First-principles data

Calculations on a film of Tb(0001) on triclinic HfZrO4(110) [baddeleyite (110)] with r2SCAN+rVV10 (remark: this method failed a lab check: work of separation) yield a work of separation of 1.98 J/m².
Calculations on Sc2O (space group I41/amd) with r2SCAN meta-GGA yield a volume of 15.5 Å³ per atom.
Calculations on a ZnO(10-10)/Si2N2O(110) junction with r2SCAN+rVV10 with HSE06 band edges yield a valence offset (film less substrate) of 0.434 eV and a conduction offset (film less substrate) of -3.70 eV.
With r2SCAN+rVV10, we obtain for a film of ScNiBi(110) on AlSb(110) a work of separation of 1.90 J/m², a shortest distance across of 2.56 Å and an interface dipole of -0.0950 eV.
Calculations on a film of NiF2(100) on Si(110) with r2SCAN+rVV10 yield a work of separation of 1.41 J/m², a shortest distance across of 1.69 Å and an interface dipole of 0.575 eV.
Calculations on Pm-3m ScAl3(111) on Fm-3m BaF2(111) with r2SCAN+rVV10 with HSE06 band edges (remark: this method failed a lab check: a barrier's change between two metals on one substrate) yield an electron barrier of 2.26 eV and a hole barrier of 6.57 eV.
With r2SCAN+rVV10 with HSE06 band edges, we obtain for Fm-3m K2SiF6(110) on F-43m SiC(110) a valence offset (film less substrate) of -5.56 eV and a conduction offset (film less substrate) of 2.41 eV.
Calculations on a film of XeIF7(112) on cubic CdS(110) with r2SCAN+rVV10 yield a work of separation of 0.264 J/m², a shortest distance across of 2.53 Å and an interface dipole of -0.189 eV.
With r2SCAN with hybrid band edges, we obtain for a-Al0.8Ga0.2O1.09N0.27/GaN (remark: a learned potential made the glass; this method failed a lab check: barrier for electrons) an electron barrier of 1.81 eV.
With r2SCAN+rVV10, we obtain for a film of Al(111) on Cu(111), lattice match 2 a work of separation of 3.01 J/m², a shortest distance across of 2.36 Å and a contact potential of -0.717 eV.
Calculations on a film of CrSb(10-11) on Ca4As2O(001) with r2SCAN+rVV10 (remark: this method failed a lab check: work of separation) yield a work of separation of 1.26 J/m².
With r2SCAN+rVV10, we obtain for a film of V(100) on δ-NbN(100) a work of separation of 5.36 J/m², a shortest distance across of 1.97 Å and a contact potential of 0.490 eV.
Calculations on I4/mcm Nb5Si3(110) on P42/nmc ZrO2(100), fit 2 with r2SCAN+rVV10 yield a shortest distance across of 2.13 Å and an interface dipole of 1.15 eV.
Calculations on a film of TaMoN(001) on TlInSe2(211) with r2SCAN+rVV10 (remark: this method failed a lab check: work of separation) yield a work of separation of 0.986 J/m².
Calculations on Fm-3m TiN(100) on Pnma GeSe(100) with r2SCAN+rVV10 with HSE06 band edges (remark: this method failed a lab check: a barrier's change between two metals on one substrate) yield an electron barrier of 0.161 eV and a hole barrier of 1.17 eV.
Calculations on P63/mmc Ru(0001) on P4/mmm FePt(101) with r2SCAN+rVV10 yield a work of separation of 4.90 J/m², a shortest distance across of 2.65 Å and a contact potential of 0.342 eV.
Calculations on a GdSi2 contact on Si(110) with r2SCAN meta-GGA yield an interface energy of 0.782 J/m².
Calculations on a film of BaS3(100) on RbBr(100), lattice match 2 with r2SCAN+rVV10 yield a work of separation of 0.263 J/m², a shortest distance across of 3.25 Å and an interface dipole of 0.945 eV.
Calculations on a film of TlBiS2(01-12) on Cu2CdSnTe4(101) with r2SCAN+rVV10 yield a work of separation of 0.551 J/m², a shortest distance across of 2.44 Å and an interface dipole of -0.365 eV.
Calculations on a ZnSb(001)/SnSb2Te4(0001) junction with r2SCAN+rVV10 with HSE06 band edges yield a valence offset (film less substrate) of 0.318 eV.
Calculations on AuSn(10-10) on a rhombohedral InSe(0001) substrate with r2SCAN+rVV10 with HSE06 band edges (remark: this method failed a lab check: a barrier's change between two metals on one substrate) yield an electron barrier of -0.170 eV and a hole barrier of 1.29 eV.
Calculations on a Zr3Nb/a-Al2O3 gate stack with r2SCAN meta-GGA (remark: a learned potential made the glass; this method failed a lab check: effective work function on HfO₂) yield an effective work function of 3.67 eV.
With r2SCAN+rVV10, we obtain for a film of TiO(201) on TiN(100), lattice match 2 a work of separation of 2.34 J/m², a shortest distance across of 2.01 Å and a contact potential of 0.207 eV.
Calculations on a LuTi/a-ZrO2 gate stack with r2SCAN with HSE06 band edges (remark: a learned potential made the glass; doubtful) yield a hole barrier of 4.36 eV.
With r2SCAN+rVV10 with HSE06 band edges, we obtain for the 1L GaSe/NbC(100) interface (remark: this method failed a lab check: a barrier's change between two contacts, against spectra) an electron barrier of 0.386 eV and a hole barrier of 2.60 eV.
Calculations on Pbca HfO2(010) on R-3c Ga2O3(01-12) with r2SCAN+rVV10 yield a work of separation of 3.10 J/m², a shortest distance across of 1.82 Å and an interface dipole of 0.913 eV.
Calculations on Fm-3m LaBi(100) on Cmce Ba5Sb4(100) with r2SCAN+rVV10 (remark: this method failed a lab check: work of separation) yield a work of separation of 0.810 J/m².
With r2SCAN+rVV10 with HSE06 band edges, we obtain for F-43m ZnSe(111)A on I222 Ag2BaSnS4(010) a valence offset (film less substrate) of -0.891 eV and a conduction offset (film less substrate) of 0.130 eV.
With r2SCAN with HSE06 band edges, we obtain for YGe on Ge(110) an electron barrier of 0.517 eV and a hole barrier of 0.136 eV.
With r2SCAN+rVV10, we obtain for a film of TiTe2(0001) on Cu(111), lattice match 2 a work of separation of 1.25 J/m², a shortest distance across of 2.52 Å and a contact potential of 0.143 eV.
Calculations on a film of Sc2C(0001) on Te(10-10) with r2SCAN+rVV10 yield a shortest distance across of 2.83 Å and an interface dipole of -0.656 eV.
Calculations on a film of BaAu2P4(001) on cubic ZnS(100), lattice match 2 with r2SCAN+rVV10 yield a shortest distance across of 2.21 Å.